Simulation summary

Calculations on the elementary step RuF5* → RuF4* + F* on RuAl(100) (Al termination) with CH3CH(CH2)CH3 pre-adsorbed at 2.8 per nm² (1.07 nm² surface supercell) with rev-vdW-DF2 (remark: this method missed its lab check on clean surfaces' barriers) yield a transition-state energy relative to that on the clean surface, both referenced to the gas phase of 0.43 eV. With HSE06, we obtain for Nb on Hf's site next to interstitial O in monoclinic HfO2 in P21/c (charge 0, spin 1/2, about C1 symmetry, nucleus: Hf with 7 O at 2.05 to 2.26 Å, 3.12 Å from the atom with the most spin) (remark: this charge is never the stable one; the isotropic part lacks core polarization) an isotropic component of the ¹⁷⁷Hf hyperfine tensor of -10.6 MHz and a dipolar ¹⁷⁷Hf hyperfine coupling constant T (A∥ = a_iso + 2T) of -0.38 MHz. Calculations on the Hf-Sr pair (Hf_Al–Sr_La) in rhombohedral LaAlO3 (charge-state-specific ground-state geometry) with HSEsol (remark: rough, as the host's stress is far from linear; the supercell may bias an open shell's anisotropy; not checked against measurements) yield a lowest eigenvalue of the elastic dipole tensor in charge state +1, with the Fermi level at the VBM (positive for lattice expansion) of 17.6 eV, an intermediate principal value of the force dipole tensor (elastic dipole, positive for dilation of the crystal) in the +1 charge state, E_F at the valence band top of 21.6 eV and a largest principal value of the elastic dipole tensor in charge state +1 with the Fermi level at the VBM (positive for lattice expansion) of 24.5 eV. With DD-PBE0 on HSE06 geometries, we obtain for a Li dopant on an Al site (Li_Al) in wurtzite AlN (charge 0, spin 1, about Cs symmetry, nucleus: Al with 4 N at 1.87 to 1.89 Å, 1.89 Å from the atom with the most spin) (remark: the isotropic part lacks core polarization) a ²⁷Al Fermi contact coupling A_iso of -13.1 MHz and an axial part b of the aluminum-27 hyperfine interaction (A∥ = A_iso + 2b) of 0.54 MHz. With TASK, we obtain for Al-site Zn near the a-Al2O3/a-In3GaZn2O8 interface (layer: amorphous Al2O3, distance from interface 1: 0.3 Å, bonded atoms: 4 O) (remark: one site in one model; involves a charge at which the stack's own anions bond to each other; the same calculation in HSE06 missed its lab check) an effective U for charge state 0 of 1.08 eV. With HSE06, we obtain for the Ga-N pair (Ga_Ge–N_Ge) in diamond-cubic Ge in Fd-3m (at the measured lattice, charge -1, spin 1/2, about C3v symmetry, nucleus: Ga with 1 N at 2.14 Å and 3 Ge at 2.48 Å, part of the defect, 3.4 Å from the atom with the most spin) (remark: the cell is far too small for this state; sensitive to the k-mesh; rough, as it's sensitive to the k-mesh; the isotropic part lacks core polarization) an isotropic hyperfine parameter a(⁶⁹Ga) of -17.4 MHz and a ⁶⁹Ga anisotropic hyperfine parameter b (A∥ = a + 2b) of 6.03 MHz. With r²SCAN+rVV10, we obtain for the reaction Si-O + HBr → Si-Br + H-O of one molecule with one Si-O bond in non-crystalline Hf2Si2O5N2 (one bond chosen as representative, 1.67 Å long, coordination 2 O + 2 N at the attacked Si and 2 Si at the leaving O, angle at that O 129°) (remark: barely checked against measurements; a learned potential made the glass; other bonds change too; probably about 0.2 eV too low, to judge by coupled cluster on molecules; the search is unsure in glasses with a metal; the highest of 2 saddles) a transition-state energy relative to the gas-phase molecule and pristine glass of 2.05 eV. Calculations on the reaction Al(CH3)3Cl* → Al(CH3)2Cl* + CH3* on Rh(100) with rev-vdW-DF2 (remark: this method missed its lab check; further bonds break past the saddle) yield an activation energy (E_a) relative to the adsorbed reactant state of 0.10 eV. Calculations on an O atom (bonded to 1 In and 3 Zn; 3.13 Å from the defect) at an O vacancy (charge 0; the missing O was bonded to 1 In and 2 Zn; nearest metals Zn at 1.6 Å, Zn at 1.6 Å, In at 1.9 Å, Zn at 3.3 Å and Zn at 3.4 Å) in amorphous In-Zn-O with In:Zn = 1:2 with r2SCAN (remark: not checked against measurements; a learned potential made the glass; with the core hole its sign may differ) yield an initial-state ΔBE(O 1s) vs. the O mean in the defect-free film of -0.13 eV and an initial-state O 1s core-level binding energy shift relative to the same atom in the defect-free structure of 0.02 eV. Calculations on the reaction Si-O + HF → Si-F + H-O of one molecule with one Si-O bond in non-crystalline CaMgSi2O6 (at a typical 1.67 Å Si–O bond (attacked Si with CN = 4 to O, leaving O bound to 2 Si + 1 Ca, angles 88° and 111° to the bond), initial state with the molecule next to it) with r²SCAN+rVV10 (remark: a learned potential made the glass; other bonds change too) yield a r(Si_attacked–O_leaving) of 1.68 Å, a distance of the molecule's fluorine atom from the attacked silicon atom of 3.59 Å, a r(F_mol···H_transferred) of 1.05 Å and a r(leaving O···transferred H) of 3.12 Å. Calculations on a Zn atom (bonded to 4 O at 1.92 to 2.03 Å) (the 3rd highest in coupling of 3 such) in amorphous In-Zn-O with In:Zn = 1:1 (pristine, quenched model 7) with r²SCAN with semicore states (remark: such values missed their lab check; a learned potential made the glass) yield a QCC C_Q for Zn-67 of -23.4 MHz. Calculations on the reaction O-Zr(NEtMe)3* + H2O + H2O → O-Zr(NEtMe)2(OH)* + HNEtMe + H2O (co-reactant's ligand exchange; following O-H* + Zr(NEtMe)4 → O-Zr(NEtMe)3* + HNEtMe; the grafted Zr is bonded to one O and one OH of the surface) on low-cristobalite SiO2(101) carrying 4.9 single (Q³) SiOH groups per 100 Å² (1.63 nm² surface cell) with RPBE//r²SCAN+rVV10 (remark: not checked against measurements; other bonds change too) yield a reaction energy after byproduct desorption, relative to the separated reactants of -2.13 eV, a reaction energy from isolated reactants to adsorbed products (before desorption) of -1.34 eV and an E_des of both gaseous products of -0.80 eV. With HISS + transition-state theory with r²SCAN prefactors, we obtain for interstitial H in amorphous In-Si-O with an In/Si atomic ratio of 14/1 (mean value over the sites) (remark: a learned potential made the glass; not checked against measurements) a log10 proton-transfer rate constant (s⁻¹) at 100 °C, O–H···O → O···H–O, lowest-barrier hop, q = +1 of 4.8, a log10 proton-transfer rate constant (s⁻¹) at 250 °C, O–H···O → O···H–O, lowest-barrier hop, q = +1 of 7.1 and a log10 proton-transfer rate constant (s⁻¹) at 400 °C, O–H···O → O···H–O, lowest-barrier hop, q = +1 of 8.4. Calculations on the Ca-Zn pair (Ca_Ga–Zn_Ga) in wurtzite GaN in P6_3mc (charge-state-specific ground-state geometry) with HSE06 (remark: not checked against measurements) yield a relaxation volume in charge state -1 with the Fermi level at the valence band maximum of 12.6 Å3, a relaxation volume in charge state -1 with the Fermi level at the conduction band minimum of 6.5 Å3, a strain derivative of the defect formation energy, dE_f/dε, for biaxial tension in the (001) plane, q = -1, E_F at the VBM of -270 meV/%, a lowest slope of formation energy vs. tensile strain among defect orientations, uniaxial stress along [100], charge -1, Fermi level at the valence band maximum of -92 meV/% and a strain coefficient of the formation energy (tension positive) for uniaxial loading along [100] with free lateral relaxation, most positive over orientations, charge -1, Fermi level at E_V of -91 meV/%. With r2SCAN, we obtain for an In atom (bonded to 6 O; 3.68 Å from the defect) at an O vacancy with one H 4.3 Å away (charge -1; as H on metal; the missing O was bonded to 1 In and 2 Ga; the metals nearest to the vacant site are Ga at 1.6 Å, Ga at 1.7 Å, In at 1.8 Å, Ga at 2.7 Å and Ga at 4.2 Å) in amorphous In-Ga oxide (In:Ga = 1:1) (remark: such values missed their lab check, which had only other elements; a learned potential made the glass; metals trap two of the electrons, and in HSE06 such forms are almost never as stable as charge +1) a quadrupole coupling constant C_Q of ¹¹⁵In of 188 MHz and an asymmetry parameter of the nuclear quadrupole interaction of 0.25. With DD-PBE0 on HSE06 geometries, we obtain for the H-H pair (H_i–H_i) in quartz-type GeO2 (charge +1, spin 1/2, about C1 symmetry, nucleus: H with 1 O at 0.98 Å, part of the defect, 2.47 Å from the atom with the most spin) (remark: this charge is never the stable one) an isotropic component of the ¹H hyperfine tensor of -2.30 MHz, a ¹H dipolar hyperfine coupling T (A∥ = a_iso + 2T) of 3.25 MHz and a spin density integrated over the atom's Voronoi cell of 0.003 electrons. With r²SCAN+rVV10//rev-vdW-DF2, we obtain for BHOC(CF3)(CHC(CF3)(O)) on Ir(100) (remark: the same calculation in rev-vdW-DF2 missed its lab check) a ΔE_f (references: BH3(g), H2O(g), CH4(g), HF(g), H2(g)) of 5.78 eV. With r²SCAN+rVV10//rev-vdW-DF2, we obtain for a CHCHCH surface species on C54-TiSi2(131) with Si and Ti in the outermost layer (axis lengths a < b < c) (remark: the same calculation in rev-vdW-DF2 missed its lab check) a reaction energy of formation from gaseous CH4 and gaseous H2 of 2.74 eV. Calculations on a Ru dopant on a Zr site (Ru_Zr) in monoclinic ZrO2 (charge +1, spin 3/2, about C1 symmetry, nucleus: O with 1 Ru at 2.04 Å and 3 Zr at 2.21 to 2.51 Å, 2.04 Å from the atom with the most spin) with r²SCAN on HSE06 geometries yield a ¹⁷O quadrupole coupling constant of -3.49 MHz and a spin density integrated over the atom's Voronoi cell of 0.113 electrons. With RPBE, we obtain for a single hafnium adatom at a close-packed step of V(110) (remark: the same calculation in r2SCAN+rVV10 missed its lab check on barriers) an E_a for hopping on the upper terrace of 0.125 eV, an energy barrier for hops parallel to the step, at its lower edge of 0.246 eV, a Schwoebel barrier for hopping over the step edge (descent saddle less terrace saddle) of 1.441 eV and an Ehrlich–Schwoebel barrier for exchange (step-descent saddle energy minus terrace saddle energy) of 0.353 eV. Calculations on the Cu-N pair (Cu_Zn–N_O) in wurtzite ZnO (charge -1, spin 1/2, about C3v symmetry, nucleus: Zn with 4 O at 1.95 to 1.98 Å, 3.25 Å from the atom with the most spin, mean of 3 alike) with HSE06 (remark: the isotropic part lacks core polarization) yield a smallest-magnitude principal value of the ⁶⁷Zn hyperfine tensor of 1.38 MHz, a ⁶⁷Zn HFC tensor eigenvalue of intermediate magnitude of 1.69 MHz and a zinc-67 hyperfine interaction along the principal axis of strongest coupling of 2.45 MHz. Calculations on a capacitor stack at 0 V (film: wurtzite Al0.67Sc0.33N (0001), both electrodes: Co (0001)) (8 cation planes thick, ordered alloy with zigzag chains of the rarer cation, hcp Co strained to fit the film, abrupt single-domain model, at the interface that the polarization points away from) with r²SCAN+rVV10 (remark: not checked against measurements; an electrode reconstructed) yield a number of contacts per unit area between film Sc and electrode Co atoms of 15.7 per nm², a smallest interatomic separation between film-side Sc and electrode-side Co of 2.61 Å and an average contact length d_avg from scandium in the film to cobalt in the electrode of 3.01 Å. Calculations on the C-Ga pair (C_O–Ga_Al) in α-Al2O3 (q = -1, S = 1/2, approximately C1 symmetry) with PBEsol on HSE06 geometries yield a sum of Al atomic spin populations of 0.09 electrons, a sum of C atomic spin populations of 0.70 electrons, a sum of Ga atomic spin populations of 0.02 electrons and a sum of O atomic spin populations of 0.19 electrons. Calculations on an O atom (bonded to 2 In and 2 Ga at 1.85 to 2.22 Å) in amorphous In-Ga-Zn oxide (In:Ga:Zn = 3:2:1) (defect-free, quenched sample 4) with r²SCAN with semicore states (remark: such values missed their lab check; a learned potential made the glass) yield a ¹⁷O quadrupolar coupling constant C_Q of 2.52 MHz.